Within HSE, substitutional Ge on the Al site complexed with substitutional Zr on the Al site in alpha-alumina in R-3c (charge +1, spin 1/2, about C3 symmetry, nucleus: Al with 6 O at 1.83 to 1.98 Å, 3.41 Å from the atom with the most spin, mean of 3 alike) (remark: this charge is never the stable one) is found to have an e²qQ/h of ²⁷Al of 2.88 MHz, an EFG asymmetry parameter η of 0.44, an integrated spin magnetization in the atom's Voronoi volume of 0.002 electrons and a net p-electron spin within the atom's projector augmented-wave sphere of 0.001 electrons. Substitutional Sr on the Al site in wurtzite aluminum nitride (charge 0, spin 1/2, about Cs symmetry, nucleus: Al with 4 N at 1.87 to 1.90 Å, 3.19 Å from the atom with the most spin) was studied in HSE, where its e²qQ/h of ²⁷Al equals 2.17 MHz, its EFG asymmetry parameter η equals 0.71 and its integrated spin magnetization in the atom's Voronoi volume equals -0.001 electrons.